{"compound": "GaAuNi2", "space_group": "P4/mmm, tetragonal", "method": "SCAN", "volume per atom [Å^3/atom]": 12.6}
{"compound": "Ga2SSe2", "space_group": "Imm2", "method": "DFT (PBEsol)", "volume per atom [Å^3/atom]": 23.5}
{"compound": "Mg2TaN3", "space_group": "C2/c", "method": "HSE06 hybrid DFT", "volume per atom [Å^3/atom]": 12.2}
{"compound": "ordered Cs0.5Rb0.5LiSe", "space_group": "P4mm, tetragonal", "method": "r2SCAN meta-GGA", "volume per atom [Å^3/atom]": 28.0}